compound & system & method & remark & bond dissociation energy at 0 K [eV] \\
\hline
SiBr2 + Cl channel of gas-phase SiClBr2 dissociation & - & CCSD(T)//ωB97X-D3(BJ) & not checked against measurements & 2.80 \\
loss of OH from AsO(OH)2 to give AsO(OH) in the gas phase & - & r2SCAN-D4//ωB97X-D3(BJ) & not checked against measurements & 1.68 \\
NH2CH2CH2NH + H channel of gas-phase H2NCH2CH2NH2 dissociation & parent molecule: ethylenediamine & B2GP-PLYP-D3(BJ)//ωB97X-D3(BJ) & not checked against measurements & 4.12 \\
the gas-phase dissociation SiH2F → SiH2 + F & - & PBE0-D3(BJ)//ωB97X-D3(BJ) & not checked against measurements & 5.42 \\
gas-phase dissociation ZnMe(tBu) → Zn(tBu) + CH3 & - & ωB97M-V//ωB97X-D3(BJ) & not checked against measurements & 2.99 \\
CF2I + Cl channel of gas-phase CF2ClI dissociation & - & B2GP-PLYP-D3(BJ)//ωB97X-D3(BJ) & not checked against measurements & 3.27 \\
gas-phase dissociation Me2SO2 → CH3SO2CH2 + H & parent molecule: dimethyl sulfone & B2GP-PLYP-D3(BJ)//ωB97X-D3(BJ) & not checked against measurements & 4.37 \\
TiF2 + O channel of gas-phase TiOF2 dissociation & - & B2GP-PLYP-D3(BJ)//ωB97X-D3(BJ) & not checked against measurements & 6.94 \\
gas-phase dissociation SnH2(PMe3) → SnH2 + PMe3 & - & ωB97M-V//ωB97X-D3(BJ) & not checked against measurements & 1.12 \\
the gas-phase dissociation RuMe(CO)2 → RuMe(CO) + CO & - & CCSD(T)//ωB97X-D3(BJ) & not checked against measurements & 1.61 \\
loss of OH from Mo(OH)2 to give Mo(OH) in the gas phase & - & B2GP-PLYP-D3(BJ)//ωB97X-D3(BJ) & not checked against measurements & 4.33 \\
loss of NH2 from Ta(NH2)4 to give Ta(NH2)3 in the gas phase & - & PBE0-D3(BJ)//ωB97X-D3(BJ) & not checked against measurements & 4.00 \\
loss of SiH3 from NSi2H6 to give SiH3N in the gas phase & parent molecule: disilylaminyl radical & PBE0-D3(BJ)//ωB97X-D3(BJ) & not checked against measurements & 3.94 \\
the gas-phase dissociation TaCl4(NH2) → TaCl3(NH2) + Cl & - & PBE0-D3(BJ)//ωB97X-D3(BJ) & not checked against measurements & 3.90 \\
gas-phase dissociation Hf(SMe)4 → Hf(SMe)3 + SMe & - & ωB97M-V//ωB97X-D3(BJ) & not checked against measurements & 4.00 \\
CoI2 + O channel of gas-phase CoOI2 dissociation & - & r2SCAN-D4//ωB97X-D3(BJ) & not checked against measurements; a ground state's spin is unsure; an electronic state is unsure & 2.52 \\